| crystal | symmetry | case | functional | calculated bandgap energy [eV] |
|---|---|---|---|---|
| ordered Sc0.25Ga0.75N | P-43m | at the lattice parameters of ScAl3N4 | HSE06 hybrid DFT | 4.09 |